[r²SCAN] V2Rh2C [R-3m] (remark: metallic, and in good metals electrons carry most of the heat): B/G = 2.01, speed of sound (longitudinal) = 6.79 km s⁻¹, vt = 3.71 km s⁻¹, average acoustic velocity = 4.14 km s⁻¹, Debye temperature (ΘD) = 541 K, κph,min = 1.5 W m-1 K-1
[r²SCAN] U2Re2C3 [C2/m]: elastic stiffness C46 = -6.4 GPa
[r2SCAN+rVV10] MgAl2Te2Se2 [C2]: electron density-of-states effective mass = 0.36 m_0, effective density of states in the conduction band at 300 K = 5.3e+18 per cm³, energy difference between the first and second conduction bands = 0.57 eV, effective mass of holes = 0.87 m_0, valence band DOS mass = 3.7 m_0, Nv at 300 K = 1.8e+20 per cm³
[r²SCAN] ordered ScIn0.5Al0.5 [Cmmm]: interband ε2 at 0.5 eV = 39, interband ε2 at 0.75 eV = 29, interband ε2 at 1 eV = 27, interband ε2 at 1.25 eV = 16, interband ε2 at 1.5 eV = 17, interband ε2 at 2 eV = 17
[HSE06 with spin–orbit coupling] beta-gold monoselenide: smallest principal electron effective mass = 0.13 m_0, largest principal electron effective mass = 2.2 m_0, electron density-of-states effective mass = 0.62 m_0, effective density of states in the conduction band at 300 K = 1.2e+19 per cm³, effective mass of holes = 0.34 m_0, smallest principal hole effective mass = 0.22 m_0
[r²SCAN] Na4Si2Se5 [P-1]: Si 3p orbital occupancy per atom = 2.4, Se 4p orbital occupancy per atom = 4.9, centre of gravity of the occupied Se 4p states with respect to the top of the valence band = -1.66 eV
[r²SCAN] RbCoNpN3 [P-1]: avg. Bader charge (Rb) = 0.82 e, avg. Bader charge (Co) = 0.92 e, avg. Bader charge (Np) = 2.24 e, avg. Bader charge (N) = -1.33 e
[r²SCAN] NiIr [Cm]: calculated band-gap energy = 0.00 eV
[r²SCAN] MgNi3Rh3P4 [P-6m2]: avg. Bader charge (Mg) = 1.68 e, avg. Bader charge (Ni) = 0.08 e, avg. Bader charge (Rh) = -0.05 e, avg. Bader charge (P) = -0.44 e
[r²SCAN] TiRh3 [P63/mmc]: heat of formation = -0.65 eV/atom
[r²SCAN] Fe2Rh4GaAl [P4/mmm]: maximum ρλ over the transport axes = 18.2 ×10⁻¹⁶ Ω m², transport spin polarisation = 83 %
[r²SCAN] TiCoRuZn [P4mm]: average atomic basin volume of titanium from Bader analysis = 9.2 Å³, average atomic basin volume of cobalt from Bader analysis = 14.1 Å³, average atomic basin volume of ruthenium from Bader analysis = 17.8 Å³, average atomic basin volume of zinc from Bader analysis = 11.8 Å³